Simulation summary

Q: What does CCSD(T)//ωB97X-D3(BJ) give for the gas-phase dissociative electron attachment e⁻ + Ru(CO)3(OH2) → Ru(CO)2(OH2)⁻ + CO (remark: not checked against measurements; some of this molecule's thresholds have a large triples correction)?
A: The thermodynamic energy threshold E_thr at 0 K is 0.63 eV.

Task: estimate the r²SCAN-D4//ωB97X-D3(BJ) result for the gas-phase dissociative ionization e⁻ + YCl2(NiPr2) → YCl2⁺ + NiPr2 + 2 e⁻ (remark: not checked against measurements).
Answer: thermodynamic energy threshold E_thr at 0 K 10.26 eV

Task: estimate the PBE0-D3(BJ)//ωB97X-D3(BJ) result for the gas-phase dissociative electron attachment e⁻ + Te(tBu)Cl → Te(tBu)⁻ + Cl (remark: not checked against measurements).
Answer: thermodynamic energy threshold E_thr at 0 K 1.03 eV

Task: estimate the CCSD(T)//ωB97X-D3(BJ) result for the gas-phase ion-pair formation e⁻ + CoCl2(SMe2) → CoCl(SMe2)⁺ + Cl⁻ + e⁻ (remark: not checked against measurements).
Answer: thermodynamic energy threshold E_thr at 0 K 7.43 eV

Q: What does CCSD(T)//ωB97X-D3(BJ) give for the gas-phase dissociative electron attachment e⁻ + MgCl(OSiMe3) → Mg(OSiMe3) + Cl⁻ (remark: not checked against measurements)?
A: The thermodynamic energy threshold E_thr at 0 K is 1.26 eV.

Q: What does PBE0-D3(BJ)//ωB97X-D3(BJ) give for the gas-phase dissociative electron attachment e⁻ + SiCl3(iPr-amd) → SiCl3 + iPr-amd⁻ (iPr-amd: N,N'-diisopropylacetamidinato) (remark: not checked against measurements)?
A: The thermodynamic energy threshold E_thr at 0 K is 2.35 eV.

Q: What does B2GP-PLYP-D3(BJ)//ωB97X-D3(BJ) give for the gas-phase dissociative electron attachment e⁻ + Mn(OH)(hfac) → Mn(hfac) + OH⁻ (hfac: hexafluoroacetylacetonato) (remark: not checked against measurements)?
A: The thermodynamic energy threshold E_thr at 0 K is 2.57 eV.

Task: estimate the PBE0-D3(BJ)//ωB97X-D3(BJ) result for the gas-phase dissociative electron attachment e⁻ + ScCl3(PH3) → ScCl2(PH3)⁻ (as loosely held pieces) + Cl (remark: not checked against measurements; another form is lower in this method).
Answer: thermodynamic energy threshold E_thr at 0 K 4.52 eV